crystal	space group	theory	result
hexagonal Ir₃Si₂Y	#191	r²SCAN	plasma frequency 5.47 eV; rms band velocity at the Fermi level 8.02 ×10⁵ m/s; ρ·λ 14.5 ×10⁻¹⁶ Ω m²; lowest Drude plasma frequency 3.43 eV; max. plasma freq. 8.14 eV; ρ0λ along the best axis 7.40 ×10⁻¹⁶ Ω m²
Ca2Ni2Sn	Immm	r²SCAN	plasma frequency 3.91 eV; rms band velocity at the Fermi level 4.29 ×10⁵ m/s; ρ·λ 15.9 ×10⁻¹⁶ Ω m²; lowest Drude plasma frequency 1.97 eV; max. plasma freq. 5.85 eV; ρ0λ along the best axis 8.13 ×10⁻¹⁶ Ω m²
LaRh4O8	C2/m	r²SCAN	plasma frequency 0.34 eV; rms band velocity at the Fermi level 0.74 ×10⁵ m/s; ρ·λ 377 ×10⁻¹⁶ Ω m²; lowest Drude plasma frequency 0.16 eV; max. plasma freq. 0.45 eV; ρ0λ along the best axis 252 ×10⁻¹⁶ Ω m²
orthorhombic Cu₂Zn₃	#43	r²SCAN	plasma frequency 6.64 eV; rms band velocity at the Fermi level 10.1 ×10⁵ m/s; ρ·λ 12.4 ×10⁻¹⁶ Ω m²; lowest Drude plasma frequency 6.04 eV; max. plasma freq. 7.29 eV; ρ0λ along the best axis 10.6 ×10⁻¹⁶ Ω m²
Ca2Au2Sn	C2/c	r²SCAN	plasma frequency 2.85 eV; rms band velocity at the Fermi level 5.14 ×10⁵ m/s; ρ·λ 34.9 ×10⁻¹⁶ Ω m²; lowest Drude plasma frequency 2.18 eV; max. plasma freq. 3.51 eV; ρ0λ along the best axis 25.2 ×10⁻¹⁶ Ω m²
orthorhombic Br₆SiTb₄	#55	r²SCAN+rVV10	plasma frequency 1.89 eV; rms band velocity at the Fermi level 3.97 ×10⁵ m/s; ρ·λ 57.4 ×10⁻¹⁶ Ω m²; lowest Drude plasma frequency 0.40 eV; max. plasma freq. 3.22 eV; ρ0λ along the best axis 20.0 ×10⁻¹⁶ Ω m²
rhombohedral Ba₂GaRh₂	#166	r²SCAN+rVV10	plasma frequency 2.26 eV; rms band velocity at the Fermi level 4.39 ×10⁵ m/s; ρ·λ 45.8 ×10⁻¹⁶ Ω m²; lowest Drude plasma frequency 1.48 eV; max. plasma freq. 2.56 eV; ρ0λ along the best axis 36.7 ×10⁻¹⁶ Ω m²
Pt2CuGa3	R-3c	r²SCAN	plasma frequency 6.03 eV; rms band velocity at the Fermi level 8.58 ×10⁵ m/s; ρ·λ 12.4 ×10⁻¹⁶ Ω m²; lowest Drude plasma frequency 4.46 eV; max. plasma freq. 6.67 eV; ρ0λ along the best axis 10.2 ×10⁻¹⁶ Ω m²
tetragonal CrMgZr	#129	r²SCAN	plasma frequency 3.74 eV; rms band velocity at the Fermi level 4.51 ×10⁵ m/s; ρ·λ 18.0 ×10⁻¹⁶ Ω m²; lowest Drude plasma frequency 0.78 eV; max. plasma freq. 4.55 eV; ρ0λ along the best axis 12.3 ×10⁻¹⁶ Ω m²
orthorhombic OSc₂Zr	#65	r²SCAN	plasma frequency 2.51 eV; rms band velocity at the Fermi level 2.34 ×10⁵ m/s; ρ·λ 19.5 ×10⁻¹⁶ Ω m²; lowest Drude plasma frequency 1.67 eV; max. plasma freq. 3.09 eV; ρ0λ along the best axis 13.0 ×10⁻¹⁶ Ω m²
orthorhombic Ac₃As₂Se	#71	r²SCAN+rVV10	plasma frequency 3.67 eV; rms band velocity at the Fermi level 7.64 ×10⁵ m/s; ρ·λ 28.3 ×10⁻¹⁶ Ω m²; lowest Drude plasma frequency 3.43 eV; max. plasma freq. 3.81 eV; ρ0λ along the best axis 26.9 ×10⁻¹⁶ Ω m²
tetragonal CaIrP₂Ru	#119	r²SCAN	plasma frequency 3.92 eV; rms band velocity at the Fermi level 5.80 ×10⁵ m/s; ρ·λ 19.2 ×10⁻¹⁶ Ω m²; lowest Drude plasma frequency 3.62 eV; max. plasma freq. 4.47 eV; ρ0λ along the best axis 15.7 ×10⁻¹⁶ Ω m²
La2Al3Ge	Pmm2	r²SCAN	plasma frequency 3.17 eV; rms band velocity at the Fermi level 4.91 ×10⁵ m/s; ρ·λ 25.3 ×10⁻¹⁶ Ω m²; lowest Drude plasma frequency 2.79 eV; max. plasma freq. 3.57 eV; ρ0λ along the best axis 19.5 ×10⁻¹⁶ Ω m²
tetragonal FeRu₄Ta₅	#123	r²SCAN	plasma frequency 3.99 eV; rms band velocity at the Fermi level 4.02 ×10⁵ m/s; ρ·λ 14.5 ×10⁻¹⁶ Ω m²; lowest Drude plasma frequency 2.69 eV; max. plasma freq. 4.50 eV; ρ0λ along the best axis 11.5 ×10⁻¹⁶ Ω m²
monoclinic Cu₂Pt₈Ti	#12	r²SCAN	plasma frequency 2.93 eV; rms band velocity at the Fermi level 2.45 ×10⁵ m/s; ρ·λ 16.4 ×10⁻¹⁶ Ω m²; lowest Drude plasma frequency 2.69 eV; max. plasma freq. 3.12 eV; ρ0λ along the best axis 13.1 ×10⁻¹⁶ Ω m²
cubic CoNbZn₂	#216	r²SCAN	plasma frequency 0.69 eV; rms band velocity at the Fermi level 1.79 ×10⁵ m/s; ρ·λ 205 ×10⁻¹⁶ Ω m²
orthorhombic BiSb₄Y₅	#71	r²SCAN+rVV10	plasma frequency 2.20 eV; rms band velocity at the Fermi level 6.99 ×10⁵ m/s; ρ·λ 72.3 ×10⁻¹⁶ Ω m²; lowest Drude plasma frequency 2.18 eV; max. plasma freq. 2.22 eV; ρ0λ along the best axis 71.9 ×10⁻¹⁶ Ω m²
orthorhombic CeCoCsS₃	#63	r²SCAN+rVV10	plasma frequency 0.60 eV; rms band velocity at the Fermi level 1.04 ×10⁵ m/s; ρ·λ 147 ×10⁻¹⁶ Ω m²; lowest Drude plasma frequency 0.07 eV; max. plasma freq. 0.97 eV; ρ0λ along the best axis 55.9 ×10⁻¹⁶ Ω m²
ScCuB	Cmcm	r²SCAN	plasma frequency 4.13 eV; rms band velocity at the Fermi level 5.15 ×10⁵ m/s; ρ·λ 16.0 ×10⁻¹⁶ Ω m²; lowest Drude plasma frequency 1.88 eV; max. plasma freq. 5.07 eV; ρ0λ along the best axis 11.2 ×10⁻¹⁶ Ω m²
Ba3O2F	Immm	r²SCAN	plasma frequency 3.84 eV; rms band velocity at the Fermi level 6.74 ×10⁵ m/s; ρ·λ 23.0 ×10⁻¹⁶ Ω m²; lowest Drude plasma frequency 3.54 eV; max. plasma freq. 4.02 eV; ρ0λ along the best axis 21.0 ×10⁻¹⁶ Ω m²
orthorhombic AuCa₃	#63	r²SCAN	plasma frequency 3.68 eV; rms band velocity at the Fermi level 4.58 ×10⁵ m/s; ρ·λ 17.9 ×10⁻¹⁶ Ω m²; lowest Drude plasma frequency 3.21 eV; max. plasma freq. 4.08 eV; ρ0λ along the best axis 14.9 ×10⁻¹⁶ Ω m²
orthorhombic AlGe₃Yb₂	#62	r²SCAN	plasma frequency 1.81 eV; rms band velocity at the Fermi level 2.00 ×10⁵ m/s; ρ·λ 32.9 ×10⁻¹⁶ Ω m²; lowest Drude plasma frequency 1.40 eV; max. plasma freq. 2.42 eV; ρ0λ along the best axis 19.5 ×10⁻¹⁶ Ω m²
monoclinic AgAu₅Sb₆	#12	r²SCAN	plasma frequency 7.04 eV; rms band velocity at the Fermi level 9.75 ×10⁵ m/s; ρ·λ 10.4 ×10⁻¹⁶ Ω m²; lowest Drude plasma frequency 6.73 eV; max. plasma freq. 7.26 eV; ρ0λ along the best axis 10.1 ×10⁻¹⁶ Ω m²
trigonal Al₈LaY₃	#156	r²SCAN	plasma frequency 3.49 eV; rms band velocity at the Fermi level 4.17 ×10⁵ m/s; ρ·λ 18.7 ×10⁻¹⁶ Ω m²; lowest Drude plasma frequency 3.32 eV; max. plasma freq. 3.80 eV; ρ0λ along the best axis 16.7 ×10⁻¹⁶ Ω m²